r2SCAN ΔSCF run on InGaZnO₄ in the amorphous phase, metal atom (of those within 4 Å) whose 1s level changes most at interstitial H (charge +1) (remark: not checked against measurements; a learned potential made the glass; without the cell's charged background, about 0.2 eV higher per unit of positive charge; some sites aren't minima in HSE06; some sites include a lasting rearrangement of the glass) finished: core-level Zn 2p binding-energy shift (relative to its element's mean in the defect-free film, mean over 25 sites where that is Zn) = 0.11 eV, core-level Zn 2p binding-energy shift (relative to its element's mean in the defect-free film, lowest of 25 sites where that is Zn) = -0.43 eV, core-level Zn 2p binding-energy shift (relative to its element's mean in the defect-free film, highest of 25 sites where that is Zn) = 0.67 eV, core-level Zn 2p binding-energy shift (relative to its element's mean in the defect-free film, mean over the 16 sites where it's bonded to 4 O) = 0.12 eV, core-level Zn 2p binding-energy shift (relative to its element's mean in the defect-free film, mean over the 8 sites where it's bonded to 5 O) = 0.04 eV